Computed values

Formula	Space group	Theory	DD-r²SCANH direct–fundamental gap difference Eg,dir − Eg [eV]
MgZnTeSe	R3m	DD-r2SCANH with spin-orbit coupling	0.00
RbAgS3	C2/c	DD-r2SCANH with spin-orbit coupling	0.43
KAg2SbS4	I-42m	DD-r2SCANH with spin-orbit coupling	0.82
Si3As4	P-43m	DD-r2SCANH with spin-orbit coupling	0.05
BaZr(BO3)2	R-3	DD-r2SCANH with spin-orbit coupling	0.00
LN-type zinc metastannate	-	DD-r2SCANH with spin-orbit coupling	0.00
BGGSe	P1	DD-r2SCANH with spin-orbit coupling	0.18
MgCdSn2P4	I-4	DD-r2SCANH with spin-orbit coupling	0.00
pyrochlore lutetium hafnate	-	DD-r2SCANH with spin-orbit coupling	0.00
Cu2InBS4	I-4	DD-r2SCANH with spin-orbit coupling	0.00
Bi2GeO5	Cmc21	DD-r2SCANH with spin-orbit coupling	0.17
Li2BaSnTe4	I-42m	DD-r2SCANH with spin-orbit coupling	0.00
Na3SbSe3	P2_13	DD-r2SCANH with spin-orbit coupling	0.07
PtSnO4	I4_1md	DD-r2SCANH with spin-orbit coupling	0.09
Aurivillius-phase SBT	Cmc2_1	DD-r2SCANH with spin-orbit coupling	0.05
NaAg2CuTe2	C2/m	DD-r2SCANH with spin-orbit coupling	0.05
Zn2SeS	P-4m2	DD-r2SCANH with spin-orbit coupling	0.00
BaGa(BO3)F2	P6_3/m	DD-r2SCANH with spin-orbit coupling	0.39
Zn3Ta2O8	C2/c	DD-r2SCANH with spin-orbit coupling	0.00
Y2(SO4)3	R-3c	DD-r2SCANH with spin-orbit coupling	0.00
CdZn4Te4S	Imm2	DD-r2SCANH with spin-orbit coupling	0.00
zircon-type ScVO4	I41/amd	DD-r2SCANH	0.00
CsSbCl4	C2/m	DD-r2SCANH with spin-orbit coupling	0.29
Cu2BeSnSe4	I-4	DD-r2SCANH with spin-orbit coupling	0.00